Within DFT-HSE06, O interstitial near the amorphous SiO2/amorphous InGaZnO4 interface (5.7 Å into the amorphous InGaZnO4 from interface 1, bonded to 1 In + 1 O + 1 Zn at charge +2, bonded to 2 Ga + 1 In + 1 Zn at charge -2, Fermi level at the VBM of amorphous InGaZnO4, against O2 molecules) (remark: one site in one model; its depth differs with its charge; not checked against measurements) is found to have an E_f (q = +1) of 0.17 eV.
The reaction Mn* + 2 Cl* + 2 HI(g) → Mn vacancy + MnI2(g) + 2 HCl(g) at a top Mn atom (originally bonded to 5 Cl) on (10-14) surface of MnCl2 (simulation cell with a 1.58 nm² cross-section parallel to the surface) was studied in rev-vdW-DF2//r2SCAN+rVV10 (remark: r2SCAN+rVV10 missed its lab check on which materials etch), where its overall reaction energy per atom removed equals 2.13 eV.